DFT results

The reaction O-H* + Mo(NtBu)2(NMe2)2 → O-Mo(NtBu)(NHtBu)(NMe2)2* (Mo(NtBu)2(NMe2)2 = bis(tert-butylimido)bis(dimethylamido)molybdenum) on amorphous MoO3 slab with a surface OH density of 4.1 per nm², modeling the native oxide on molybdenum (surface cell area 1.46 nm²) was studied in optB88-vdW//r²SCAN+rVV10 (remark: not checked against measurements; one patch of a glass that a learned potential made), where its ΔE, separated reactants → adsorbed products equals -2.39 eV.
A Zn atom (bonded to 4 O; 2.87 Å from the defect) at an O vacancy holding two H (charge +2; as one H on metal and a hydroxyl; the missing O was bonded to 1 In and 3 Zn; nearest metals Zn at 1.9 Å, In at 1.9 Å, Zn at 2.0 Å, Zn at 3.1 Å and Zn at 3.2 Å) in amorphous InGaZnO4 of low density (4.75 g/cm³) was studied in DFT-r2SCAN (remark: such values missed their lab check; a learned potential made the glass), where its C_Q(⁶⁷Zn) equals -7.0 MHz and its quadrupolar asymmetry parameter ηQ equals 0.65.
Within PBEsol on r²SCAN+rVV10 geometries, a ferroelectric Pca2_1 Hf0.5Zr0.5O2(111) film sandwiched between Ru(0001) electrodes under short-circuit conditions (6 cation planes thick, ordered alloy, hcp Ru strained to fit the film, abrupt single-domain model, polarization counted from cubic fluorite, with 1/2 O removed and 1/2 F added for each outermost cation at its top interface, polarized toward the top interface) (remark: not checked against measurements; includes any change in the interface's reconstruction) is found to have an energy change from the stoichiometric interface (relative to O2 and F2 at 0 K, uncorrected) of -0.11 eV per O replaced.
an O vacancy in a stack of orthorhombic Hf0.5Zr0.5O2 between TiN(111) electrodes (mixed Ti/Zr site (3 Ti, 1 Zr), 1.1 Å from the electrode's outermost plane at interface 1, 6.3×10¹³ cm⁻²) was studied in DFT-r2SCAN (remark: one site in one model; not checked against measurements), where its formation energy with EF at the electrode Fermi level, relative to O2 molecules equals 5.72 eV, its oxygen scavenging energy of this site, with the O ending as an interstitial in the electrode interior (negative = favorable) equals 6.87 eV, its oxygen scavenging energy of this site, with the O filling an existing N vacancy of the electrode (negative = favorable) equals 0.86 eV and its O transfer energy from this site to the nearer interface (negative = favourable) equals -0.12 eV.
An ordered monolayer of the thiol C10H5F17S (R-SH → RS* + ½ H2, R = 1H,1H,2H,2H-perfluorodecyl) on clean Cu(100) (2.25 molecules/nm², 1 per cell) was studied in rev-vdW-DF2 (remark: not checked against measurements; without the metal adatoms that real thiolates bind), where its reaction energy per molecule relative to the uncoated surface and gas-phase molecules (negative = favorable) equals -2.07 eV and its monolayer formation energy per unit area from the uncoated surface and the gas (negative if favourable) equals -4.7 eV/nm².
Within r²SCAN+rVV10, the reaction Cl* + H* → HCl(g) (recombinative desorption) at the two atoms of one dimer (Si-Cl and Si-H) on Si(001)-(2×1):H with one P atom in the nearest like top-layer position not directly bonded to the reaction site, which is itself not part of the H coverage (H-free P, 2.36 nm² cell) (remark: this method missed its lab check on barriers; a bare dimer is flat rather than buckled in some state; a lower path may exist; no saddle was found) is found to have an activation energy of 3.04 eV and an overall kinetic barrier for reaction and desorption (largest cumulative climb between any state and a later one) of 3.04 eV.
the reaction MoBr4* + H* → MoBr3* + HBr* on Si-terminated Mo3Si(110) was studied in RPBE//rev-vdW-DF2 (remark: this method puts whole depositions too far uphill), where its reaction energy with each species adsorbed separately equals 0.37 eV.
Within ωB97M-V//ωB97X-D3(BJ), the formation of AlH(N(CH3)2)(CH3) and SiH3CH3 from AlH(CH3)2 and SiH3N(CH3)2 by gas-phase ligand exchange (remark: not checked against measurements) is found to have an enthalpy of activation at 298 K (singlet pathway, from separated reactants) of 4.7 kJ mol⁻¹.
The point defect N(O) in anatase TiO2 (I4_1/amd, No. 141) (q = +2, S = 1/2, approximate Cs symmetry) was studied in DD-PBE0 on HSE06 geometries (remark: this charge is never the stable one), where its total spin population on the N atoms equals 0.70 electrons, its total spin population on the O atoms equals 0.33 electrons and its total spin population on the Ti atoms equals -0.03 electrons.
Within B3LYP-D4/C-PCM, the transition state in the aqueous oxidation of the Si-H bond of SiH(SiH3)2-H (a cluster model of silicon) by H2O2 with HF (3 further explicit waters, etchant at 1 mol/L, its parts already together, one-step oxidation; at this point: Si-O forms, H-O forms, Si-H breaks, O-O breaks and 2 H transfers) is found to have a Si(central)–H(leaving) bond length of 1.602 Å, an imaginary frequency magnitude of 841 1/cm, a Si···O distance for the bond being formed of 2.887 Å and a ∠(forming bond, bond to LG) of 10 °.
an adatom of Se on free-standing monolayer GeSe (puckered) was studied in r²SCAN+rVV10 + spin-orbit coupling (remark: an unsure charge correction; such values missed their lab check), where its (-2/0) level relative to the valence band maximum equals 1.43 eV, its (-2/0) level's depth below the conduction band minimum equals 0.14 eV and its absolute (0/-2) transition level (vacuum level = 0) equals -3.54 eV.
the gas-phase reaction Zr(N(CH3)2)3Cp → Zr(N(CH3)2)2(CH3N)Cp + CH3 was studied in RPBE//PBE0-D3(BJ) (remark: not checked against measurements), where its 298 K enthalpy of reaction equals 268.2 kJ mol⁻¹.
Within r²SCAN+rVV10, a B1-MgO/B1-CaO (001) superlattice (P4/mmm symmetry, alternating blocks of 3 and 1 cation planes, mechanically free) (remark: not checked against measurements) is found to have a mean distance between magnesium and its coordinating neighbours of 2.159 Å, a minimum Mg bond distance d_min of 2.029 Å, a CN_eff(Mg) of 5.8, a maximum displacement d_max of Mg from its ideal site of 0.12 Å, a mean distance between calcium and its coordinating neighbours of 2.229 Å and a minimum Ca bond distance d_min of 2.201 Å.
Within optB88-vdW//rev-vdW-DF2, the reaction Si2* → 2 Si* on Si-terminated tetragonal WSi2(112) (remark: not checked against measurements; the surface itself rearranges) is found to have a reaction energy with each species adsorbed separately of 0.31 eV.
Within r²SCAN + Landauer transport, B on the Si sublattice at the (113) twin in C54 TiSi2 (2.79 nm⁻² solute, setting a < b < c) (remark: this method missed its lab check on pure metals' clean boundaries; may not be converged) is found to have a RA_doped − RA_clean of 0.090 fΩ m², a specific resistance (resistance × area) of 1.76 fΩ m², an average reflection probability R of 51.3 % and a G/A (Landauer) of 0.2922 ×10¹⁵ S/m².
The point defect Er(Ga) in monoclinic GaAl7N8 (Cm, No. 8) (ordered alloy) was studied in r²SCAN with HSE06 band edges, where its maximum stable charge state equals 1 e and its q_min (lowest stable charge state) equals 0.00 e.
the gas-phase insertion TaF5 + SiCl2 → Ta(SiCl2F)F4 was studied in ωB97X-D3(BJ), where its Ta Hirshfeld charge (product) equals 0.85 e and its Si Hirshfeld charge (product) equals 0.29 e.
Within PBEsol (partly with r²SCAN force constants) + T-matrix and Boltzmann transport, the point defect In(Zn) in wurtzite ZnO (defects of charge +1 at 1 × 10²⁰ cm⁻³, no scattering by free electrons or holes) (remark: the same calculation in r2SCAN missed its lab check on dopants that give free carriers; the longest shear waves are probably too slow) is found to have an average phonon-defect relaxation rate 1/τ at 0.5 THz, mass mismatch only of 0.0075 ns⁻¹ and an average phonon-defect relaxation rate 1/τ at 1 THz, mass mismatch only of 0.13 ns⁻¹.
The O(N)–V(Al) pair in wurtzite AlN (P6_3mc, No. 186) (charge -1, spin 1/2, about C1 symmetry, nucleus: Al with 4 N at 1.87 to 1.89 Å, 1.88 Å from the atom with the most spin) was studied in r²SCAN on HSE06 geometries (remark: the isotropic part lacks core polarization), where its ²⁷Al Fermi contact coupling A_iso equals -24.8 MHz and its ²⁷Al anisotropic hyperfine constant b (A∥ = a + 2b) equals 1.14 MHz.
atomic Zr adsorbed on Si-terminated ZrSi2(021) (axes c < a < b) was studied in rev-vdW-DF2, where its total net Bader charge summed over the adsorbate atoms equals 1.01 e, its work function change upon adsorption at one adsorbate per 0.92 nm² equals -0.80 eV and its highest adsorbate normal-mode frequency (harmonic approximation) equals 177 1/cm.
the decomposition of chemisorbed or physisorbed CH3 to surface-bound CH2 and H on Al/Ir-terminated IrAl(110) was studied in harmonic transition-state theory on optB88-vdW//rev-vdW-DF2 (remark: the same calculation in rev-vdW-DF2 missed its lab check on barriers), where its base-10 logarithm of the forward reaction rate constant in s⁻¹ at 200 °C equals 6.6, its base-10 logarithm of the forward reaction rate constant in s⁻¹ at 300 °C equals 7.6, its base-10 logarithm of the forward reaction rate constant in s⁻¹ at 400 °C equals 8.2 and its log10 of the reverse rate constant in s⁻¹ at 300 °C, per site at unit coverages equals 7.9.
the gas-phase dissociative electron attachment e⁻ + Zn(iPr)2 → Zn(iPr) + iPr⁻ was studied in CCSD(T)//ωB97X-D3(BJ) (remark: not checked against measurements), where its minimum energy thermochemically required for the reaction at 0 K equals 2.92 eV.
Within r²SCAN+rVV10, a slab model of the orthorhombic Pca21 Hf0.5Zr0.5O2 (001) surface (free-standing, 6 cation layers) (3 OH⁻ attached to the positive polar surface and 3 H⁺ to the negative one per 53 Å², 1×2 in-plane supercell, polar c axis, Hf planes alternating with Zr planes) (remark: not checked against measurements) is found to have a mean metal–OH distance for OH bonded to 2 metal atoms at the negative polar face of 2.21 Å and a mean net charge from Bader analysis of OH with 2 cation neighbours on the polarisation's negative face of -0.68 e.
the (32-51) twin grain boundary in WC-structured WC was studied in RPBE (remark: not checked against measurements; a lower structure may exist; may not be converged), where its work of separation (W_sep) equals 3.58 J/m^2.
Hf(NO3)4 adsorbed on bare TiN(100) slab (surface cell area 1.16 nm²) was studied in transition-state theory on optB88-vdW//r²SCAN+rVV10 (remark: not checked against measurements; a lower, reacted state exists; the adsorbed molecule has a nearly broken bond), where its Arrhenius parameter Ea of molecular desorption at 250 °C equals 5.13 eV, its base-10 logarithm of the rate constant for desorption of the intact molecule in s⁻¹ at 150 °C equals -39.8, its base-10 logarithm of the rate constant for desorption of the intact molecule in s⁻¹ at 250 °C equals -28.0, its base-10 logarithm of the rate constant for desorption of the intact molecule in s⁻¹ at 350 °C equals -20.1 and its base-10 logarithm of the rate constant for desorption of the intact molecule in s⁻¹ at 450 °C equals -14.5.
Within DD-r²SCAN, As on Si's site next to interstitial O in 4H-SiC (P63mc) (in its lowest form at each charge) (remark: not checked against measurements) is found to have a min eig(Pij), elastic dipole tensor, q = +1, EF − E_VBM = 0 (positive for expansion) of 6.8 eV, a middle of the three eigenvalues of the elastic dipole P, charge state q = +1, Fermi level pinned at the VBM, P > 0 for expansion of 12.3 eV and a maximum eigenvalue of the elastic dipole tensor Pij for q = +1 and EF = E_VBM (positive = expansive) of 32.6 eV.
Within harmonic transition-state theory on r²SCAN+rVV10//rev-vdW-DF2, the reaction Hf(N(CH3)2)* → Hf(CH3NCH2)* + H* on Hf/N-terminated HfN(100) (remark: the same calculation in rev-vdW-DF2 missed its lab check on barriers; the program warned about an electronic state; the barrier may be too low, as DFT didn't follow the whole path) is found to have a base-10 logarithm of the forward reaction rate constant in s⁻¹ at 200 °C of 7.9, a base-10 logarithm of the forward reaction rate constant in s⁻¹ at 300 °C of 8.8, a base-10 logarithm of the forward reaction rate constant in s⁻¹ at 400 °C of 9.4 and a log10 of the reverse rate constant in s⁻¹ at 300 °C, per site at unit coverages of 5.0.
Within r²SCAN+rVV10, the band of the bend of SiH bonded to four Si (2 modes per cell) at the reacting site after the step SiH4(g) → SiH3* + H* (at an adatom and the nearest rest atom (bare Si and bare Si)) on clean Si(111)-2×2 with adatoms (1.5 nm² surface cell) (remark: not checked against measurements; this method's intensities are noisy on Si and Ge, and weak ones by twofold or more; the product may have lower forms) is found to have an integrated IR absorption intensity per cell, polarised along the surface normal of 0.0 km/mol.
Within scalar-relativistic CCSD(T), an isolated pair of neutral Zn and W atoms (lowest electronic state found, head-on collision, by centre-of-mass energy) (remark: not checked against measurements; lacks spin-orbit coupling, which matters here) is found to have a distance of closest approach at 1 eV of 2.082 Å, a distance of closest approach at 3 eV of 1.913 Å, a distance of closest approach at 30 eV of 1.381 Å and a distance of closest approach at 100 eV of 1.102 Å.
Within ωB97M-V/SMD//B3LYP-D4, Ge–H bond oxidation in GeH(GeH3)2-H (Ge cluster model) by aqueous HO2⁻ (oxidation by a one-step mechanism, 1 mol dm⁻³ etchant, 2 explicit water molecules added) (remark: this method missed its lab check; B3LYP-D4 and ωB97M-V disagree, so the saddle may be misplaced; probably too high, as this functional overestimates saddles with a long O-O bond; ωB97M-V's barriers for Ge and SiGe are far above those from measured etch rates) is found to have a ΔG‡ component at 25 °C from the electronic energy in vacuum of 56.7 kJ mol⁻¹, a continuum solvation contribution to the Gibbs energy of activation at 25 °C of 35.7 kJ mol⁻¹, a ΔZPE‡ at 25 °C of -2.1 kJ mol⁻¹, a thermal correction to ΔH‡ at 25 °C (ZPE not included) of 0.8 kJ mol⁻¹ and an entropic component of the activation free energy (−TΔS, 25 °C) of 49.7 kJ mol⁻¹.
H3PO4-induced Si–N bond scission at the Si(NH2)2-NH unit of the silicon nitride model ring Si(NH2)2NH(SiH2NH) in water (3 additional explicit H₂O, etchant at 1 mol L⁻¹, associative reaction path) was studied in PBE0-D3(BJ)/SMD//B3LYP-D4 (remark: this method missed its lab check; the change with temperature is unreliable; ωB97M-V's Si-N barriers are far below those from measured etch rates), where its log10 of the per-bond transition state theory rate in s⁻¹ at 80 °C in 1 M etchant equals 10.1 and its log10 of the per-bond transition state theory rate in s⁻¹ at 160 °C in 1 M etchant equals 9.0.
Ce-doped monoclinic Hf0.5Zr0.5O2 (P21/c) with 12.5% of cation sites substituted (epitaxially strained to the (111) plane of the polar phase at +2% biaxial strain, in its own lowest-energy orientation, single Hf14Zr14Ce4O64 SQS) was studied in r²SCAN+rVV10 (remark: not checked against measurements), where its mean static dielectric constant at fixed strain equals 22.1, its clamped static out-of-plane κ for a long axis about 55° and a 2-fold axis about 55° to the film normal, the normal lying in the obtuse angle equals 22.9, its average ion-clamped dielectric constant ε∞ equals 5.15, its minimum principal static dielectric constant (clamped, constant strain) equals 19.7, its intermediate principal clamped static permittivity ε^S equals 22.7 and its largest eigenvalue of the static dielectric tensor at fixed strain equals 24.0.